{"formula": "FeNi₄Zn₃", "sg": "P4/mmm, no. 123", "case": "(104) surface", "xc": "r2SCAN", "workfunction [eV]": 4.87}
{"formula": "Nb₅N₆", "sg": "P6₃/mcm, no. 193", "case": "(101̄2) surface", "xc": "r2SCAN", "workfunction [eV]": 3.35}
{"formula": "Ca₃IrZn₂", "sg": "Pnma, no. 62", "case": "(101) surface", "xc": "r2SCAN", "workfunction [eV]": 2.65}
{"formula": "Sc₂SbS", "sg": "Pnma, no. 62", "case": "(101) surface", "xc": "r2SCAN+rVV10", "workfunction [eV]": 3.75}
{"formula": "CoAu₂O₅", "sg": "P1̄, no. 2", "case": "(001) surface", "xc": "r2SCAN", "workfunction [eV]": 6.72}
{"formula": "CuAl", "sg": "Pm3̄m, no. 221", "case": "(211) surface", "xc": "r2SCAN", "workfunction [eV]": 4.56}
{"formula": "Mg₆Ni", "sg": "P1̄, no. 2", "case": "(101) surface, no spin", "xc": "r2SCAN", "workfunction [eV]": 3.85}
{"formula": "Sr₂Pd₂Sb", "sg": "C2/c, no. 15", "case": "(311̄) surface", "xc": "r2SCAN", "workfunction [eV]": 3.17}
{"formula": "Hf₂Al", "sg": "I4/mcm, no. 140", "case": "(101) surface", "xc": "r2SCAN", "workfunction [eV]": 3.76}
{"formula": "CoS₂", "sg": "Pa3̄, no. 205", "case": "(100) surface", "xc": "r2SCAN", "workfunction [eV]": 4.75}
{"formula": "TbNi₄Si", "sg": "Cmmm, no. 65", "case": "(130) surface, no spin", "xc": "r2SCAN", "workfunction [eV]": 4.26}
{"formula": "NiSn", "sg": "P6₃/mmc, no. 194", "case": "(112̄0) surface, no spin", "xc": "r2SCAN", "workfunction [eV]": 4.57}
{"formula": "Fe6Ga2Al", "sg": "C2/m", "case": "(11-2) surface", "xc": "r2SCAN", "workfunction [eV]": 4.57}
{"formula": "Ti₅Cu₃", "sg": "P4/mmm, no. 123", "case": "(110) surface", "xc": "r2SCAN", "workfunction [eV]": 3.91}
{"formula": "HfMoAl", "sg": "Imma, no. 74", "case": "(121) surface", "xc": "r2SCAN", "workfunction [eV]": 4.13}
{"formula": "LaIr₂Ge₂", "sg": "P4/nmm, no. 129", "case": "(101) surface", "xc": "r2SCAN+rVV10", "workfunction [eV]": 3.39}
{"formula": "Y2Ru", "sg": "I4/mcm", "case": "(310) surface", "xc": "r2SCAN", "workfunction [eV]": 2.88}
{"formula": "Y₂PtGe", "sg": "P2₁/m, no. 11", "case": "(012) surface", "xc": "PBEsol", "workfunction [eV]": 3.76}
{"formula": "Zr₂TcAl₃", "sg": "P6₃/mmc, no. 194", "case": "(112̄0) surface", "xc": "r2SCAN", "workfunction [eV]": 4.13}
{"formula": "Sc3ZnGa2", "sg": "Cmcm", "case": "(112) surface", "xc": "r2SCAN", "workfunction [eV]": 3.52}
{"formula": "LiCu₄Au₃", "sg": "P4/mmm, no. 123", "case": "(112) surface", "xc": "r2SCAN", "workfunction [eV]": 4.60}
{"formula": "Ta₂Cr₃Si", "sg": "P6₃/mmc, no. 194", "case": "(101̄0) surface, no spin", "xc": "r2SCAN", "workfunction [eV]": 4.51}
{"formula": "ZrBeSi", "sg": "P6₃/mmc, no. 194", "case": "(101̄2) surface", "xc": "PBEsol", "workfunction [eV]": 4.43}
{"formula": "MgPdIn₃", "sg": "P2₁/c, no. 14", "case": "(100) surface", "xc": "r2SCAN+rVV10", "workfunction [eV]": 4.12}
{"formula": "CaCu₅", "sg": "P6/mmm, no. 191", "case": "(112̄0) surface", "xc": "r2SCAN", "workfunction [eV]": 3.88}
{"formula": "Sc₂RuZn₃", "sg": "R3̄m, no. 166", "case": "(213̄1) surface", "xc": "r2SCAN", "workfunction [eV]": 3.60}
{"formula": "Fe₆GaAl₅", "sg": "C2/m, no. 12", "case": "(102̄) surface", "xc": "r2SCAN", "workfunction [eV]": 4.57}
{"formula": "Zr₃BiO", "sg": "Cmcm, no. 63", "case": "(130) surface", "xc": "r2SCAN", "workfunction [eV]": 3.59}
{"formula": "MnCuGa", "sg": "P6₃/mmc, no. 194", "case": "(112̄4) surface", "xc": "r2SCAN", "workfunction [eV]": 4.32}
{"formula": "CrB-type VB", "case": "(131) surface", "xc": "r2SCAN+rVV10", "workfunction [eV]": 3.87}
{"formula": "YCo2Si2", "sg": "I4/mmm", "case": "(103) surface, no spin", "xc": "r2SCAN", "workfunction [eV]": 4.12}
{"formula": "nickeline (NiAs)", "sg": "P6₃/mmc, no. 194", "case": "(101̄1) surface, no spin", "xc": "r2SCAN+rVV10", "workfunction [eV]": 4.96}